Computed values

According to HSE06 on r2SCAN geometries, an O atom (bonded to 3 In at 2.09 to 2.12 Å) in amorphous indium gallium zinc oxide with an atomic ratio of In:Ga:Zn = 10:1:1 (defect-free quenched configuration #6) (remark: such values missed their lab check; a learned potential made the glass) has a quadrupole coupling C_Q of ¹⁷O of 5.26 MHz.
According to r2SCAN+rVV10, one Ta atom on suspended single-layer 1H-MoSe₂ with a vacancy cluster of one Mo plus three nearest-neighbour Se atoms, cut from the top face (remark: not checked against measurements; leaving the opening costs more) has a barrier to pass through the sheet from its deepest site of 1.28 eV.
According to PBEsol on HSE06 geometries, interstitial H (charge +1; 8.1 Å into the Si0.75Ge0.25 from the interface; nearest its centre are H at 0.0 Å, Si at 1.6 Å and Ge at 1.7 Å) in a stack of SiO2 on Si0.75Ge0.25(001) strained to Si (remark: atoms' shifts narrowly missed their lab check; one small model of the interface; the alloy is an ordered stand-in) has an initial-state Si 2p binding-energy shift caused by the defect (one atom 3.3 Å from the defect's centre) of 0.39 eV, an initial-state Si 2p binding-energy shift caused by the defect (mean over 2 atoms 3.7 Å from the defect's centre) of 0.31 eV, an initial-state Si 2p binding-energy shift caused by the defect (one atom 3.8 Å from the defect's centre) of 0.31 eV, an initial-state Ge 2p binding-energy shift caused by the defect (one atom 3.9 Å from the defect's centre) of 0.28 eV, an initial-state Si 2p binding-energy shift caused by the defect (mean over 2 atoms 4.0 Å from the defect's centre) of 0.29 eV and an initial-state Si 2p binding-energy shift caused by the defect (mean over 2 atoms 4.1 Å from the defect's centre) of 0.29 eV.
According to HISS, H at an interstitial site complexed with C on the O site in monoclinic Ga₂O₃ (3-fold Ga-coordinated O site, mean distance 1.91 Å, total magnetic moment 0 μB for q = +3 and 1 μB for q = +2, metastable configuration for q = +3) (remark: it has rearranged away from the named sites; one charge is never the lowest (negative U); such values missed their lab check) has an emission width at 0 K (electron capture at charge +3) of 0.56 eV.
At the LAK with a full core hole on r2SCAN geometries level, an O atom (neighbours Ga at 1.88 Å (which has 4 O), In at 2.17 Å (5 O), In at 2.19 Å (6 O), In at 2.29 Å (6 O)) in amorphous In-Ga-O with In:Ga = 3:1 (non-defective cell, melt-quench realization 5, spectrum broadened by 1 eV, photon energies calibrated using the experimental ZnO peak) (remark: not checked against measurements; a learned potential made the glass) shows a peak cross-section of the O K-edge absorption (1st of 3 peaks) of 1.13 Mb, a peak cross-section of the O K-edge absorption (2nd of 3 peaks) of 0.84 Mb and a peak cross-section of the O K-edge absorption (3rd of 3 peaks) of 0.50 Mb.
At the optB88-vdW//rev-vdW-DF2 level, the reaction Ti(N(CH3)2)3(Cp)* → Ti(cyclo[CCHCHCHCH])(N(CH3)2)3* + H* on Si-terminated C54-TiSi2(111) precovered with 13.2 H per nm² (1.82 nm² of surface per periodic cell) (remark: the same calculation in rev-vdW-DF2 missed its lab check on clean surfaces' barriers; the surface itself rearranges; the layer rearranges into a lower form than its reference; the layer has a lower arrangement that the search missed; counts from the reactant's rearranged layer; the top may be too high, as its layer is in a higher form than the reactant's; the search may have missed a lower arrangement of the layer; may include a further rebuilding of the surface) shows an activation barrier from the adsorbed reactant of 1.31 eV.
According to PBE0-D3(BJ)//ωB97X-D3(BJ), an intermediate of the gas-phase ligand exchange Rh(CH2CHCH2)3 + TiCl4 → Rh(CH2CHCH2)2Cl + Ti(CH2CHCH2)Cl3 (singlet, with both the old and the new bonds) (remark: not checked against measurements) has an enthalpy at 298 K relative to the separated reactants of -0.8 kJ/mol.
At the HSE06-D3(BJ) on r2SCAN+rVV10 geometries level, MoSSe bilayer undergoing AbA BcB → AbA CaC interlayer sliding, layers Se-Mo-S (lower) and S-Mo-Se (upper) counted from the bottom (P = 2 GPa along the layer normal, ABC notation starting at the bottom, uppercase for anion sites) (remark: not checked against measurements) shows a change in the electrostatic potential step (vacuum above minus below) of 181.1 mV and a switchable 2D polarization (half the magnitude of the change in the vertical dipole per area) of 0.802 pC/m.